- reaction Rh(C2H4)2(acac)* → Rh(CH3C(O)CHC(CH2)O)(C2H4)2* + H* on Rh(211) precovered with 7.9 NH per nm², 1.78 nm² cell, acac: acetylacetonate: optB88-vdW//rev-vdW-DF2 (remark: the same calculation in rev-vdW-DF2 missed its lab check on clean surfaces' barriers; it binds differently on the clean surface) change in transition-state energy from the clean surface, with both energies relative to the gas 2.19 eV
- CH3OH(ad) → CH2OH(ad) + H(ad) on EtCp/Ru(10-15) (EtCp precoverage 1.8 × 10¹⁴ cm⁻²), 1.69 nm² cell: RPBE//rev-vdW-DF2 (remark: the clean surface's cell may differ in width) change in transition-state energy from the clean surface, with both energies relative to the gas 0.52 eV
- transfer of one hydrogen atom from CH3CH(CH3)OH* to the surface, leaving CH3CH(CH2)OH*, on Mo(110) initially covered with 2.3 Cp rings/nm², 1.75 nm² cell: r2SCAN+rVV10//rev-vdW-DF2 (remark: the same calculation in rev-vdW-DF2 missed its lab check on clean surfaces' barriers; the clean surface's cell may differ in width) change in transition-state energy from the clean surface, with both energies relative to the gas 0.31 eV
- the reaction HCOOH* → COOH* + H* on Ir(211) precovered with 1.6 (MeCp) per nm², 1.82 nm² cell: rev-vdW-DF2 (remark: this method missed its lab check on clean surfaces' barriers; the clean surface's cell may differ in width; the clean surface's value is doubtful) change in transition-state energy from the clean surface, with both energies relative to the gas 0.07 eV